crystal, system, method, remark, result
"Ge(100)-(2×1):H,SH (one of each per dimer, SH at the same end of every dimer in a row)", "band of the Ge-S stretch of SH bonded to Ge (mixed with the Ge-S stretch of S bonded to Ge and Si; 2 modes per cell) at the reacting site after the step S-H* + SiMe3(NMe2) → S-SiMe3* + HNMe2, supercell cross-section 1.3 nm²", PBEsol, "not checked against measurements; the product may have lower forms; rough, from few k-points", "infrared intensity per cell, sum of the two in-plane polarizations 24 km/mol"
otherwise H-covered Si(110), "band of the Si-H stretch of SiH bonded to Ge and two Si (one mode per cell) beside the reacting site before the step SiH2Cl2(g) → SiH2Cl* + Cl* (at two bonded surface atoms (bare Si and bare Ge)), 1.3 nm² cell", PBEsol, not checked against measurements, IR intensity per cell with the field normal to the surface 6.6 km/mol
α-cristobalite SiO₂(101) with a single-silanol density of 4.9 nm⁻², "band of the Si-O stretch of O bonded to Hf and Si (mixed with the Hf-O stretch of O bonded to Hf and Si; one mode per cell) at the reacting site before the step Hf-O-H* + Zr(NMe2)4 → Hf-O-Zr(NMe2)3* + HNMe2 (earlier: HfCl4 binds at O-H and loses Cl as HCl, then H2O replaces the grafted group's Cl with OH, releasing HCl (three times)), supercell cross-section 1.6 nm²", rev-vdW-DF2, not checked against measurements, IR intensity per cell with the field normal to the surface 350 km/mol
pristine Mo(110) slab, "band of the antisymmetric deformation of CH3 bonded to Mo and Si (the higher in wavenumber of 2 such; 2 modes per cell) at the reacting site after the step SiHMe3 → SiMe3* + H*, supercell cross-section 1.1 nm²", r2SCAN+rVV10, not checked against measurements; the product may have lower forms, IR intensity per cell with the field normal to the surface 0.3 km/mol